First-principles data

Calculations on a two-dimensional crystal of As₂Se₃ with DFT (PBEsol) yield an electron affinity of 4.61 eV.
Calculations on a (100)-oriented SnSiO₄ surface (Pmn2₁, No. 31) (t_film = 4.4 Å) with DFT (PBEsol) yield an electron affinity of 6.82 eV.
Calculations on a two-dimensional crystal of Bi₂MnS₂Te₂ (R3m, No. 160) (layer count 1) with rev-vdW-DF2 (remark: doubtful) yield an electron affinity of 3.97 eV.
Calculations on a two-dimensional crystal of GaAl₃In₂Se₄S₂ with r2SCAN meta-GGA (remark: doubtful) yield an electron affinity of 3.84 eV.
Calculations on a sheet of InGaS2 (R3m) (3 layers) with DFT (PBEsol) (remark: doubtful) yield an electron affinity of 5.16 eV.
With DFT-LDA, we obtain for a (0001)-oriented alpha-quartz SiO₂ surface (t_film = 9.1 Å) an electron affinity of 4.59 eV. Experiment gives SiO2 (amorphous) an electron affinity of 0.9 eV (300 K, approximate).
With DFT (PBE), we obtain for the (110) surface of zinc-blende CdS (F-43m) (4.2 Å film) an electron affinity of 3.91 eV. As measured, CdS (P63mc) has an electron affinity of 4.5 eV (n-type).
With DFT (PBEsol), we obtain for the (10-10) surface of wurtzite ZnS (P63mc) (6.7 Å film) an electron affinity of 3.79 eV. In experiments on ZnS (cubic, F-43m), the electron affinity is 3.9 eV (298 K).
Calculations on a (112̄0)-oriented hexagonal La₂O₂S surface (P3̄m1, No. 164) (t_film = 4.1 Å) with optB86b-vdW yield an electron affinity of 2.15 eV.
With r2SCAN meta-GGA, we obtain for a two-dimensional crystal of ZrHfSe₄ an electron affinity of 5.04 eV.
Calculations on the (11-20) surface of In2AlSb3 (P3m1) (9.0 Å film) with DFT-LDA yield an electron affinity of 4.17 eV.
Calculations on a (100)-oriented tetragonal ZrO₂ surface (t_film = 5.4 Å) with revPBE yield an electron affinity of 2.14 eV. When ZrO2 (phase not stated) is measured, the electron affinity is 2.5 eV.
With DFT (PBE), we obtain for a (110)-oriented GeSe₂ surface (I4̄2d, No. 122) (t_film = 8.6 Å) an electron affinity of 4.62 eV.
Calculations on a (112̄0)-oriented MgHgSeTe surface (R3m, No. 160) (t_film = 6.7 Å) with DFT (PBE) yield an electron affinity of 3.98 eV.
With DFT (PBEsol), we obtain for a two-dimensional crystal of Bi₂Br₃Cl₃ (remark: doubtful) an electron affinity of 4.28 eV.
With DFT (PBE), we obtain for a (110)-oriented InSb-I surface (t_film = 11.6 Å) an electron affinity of 3.87 eV. Experimentally, the (110) surface of InSb (F-43m) has an electron affinity of 4.59 eV (single crystal, (110) face, photoelectric threshold minus gap).